Calculated properties

formula & space group & theory & remark & formation energy referenced to the Cmcm phases of Ti2ZnN and Ti2CoN [meV atom⁻¹] \\
\hline
CoZnTi4N2 & Amm2 & r2SCAN meta-GGA & doubtful: the cell and its end members may not have kept one structure & -6.506 \\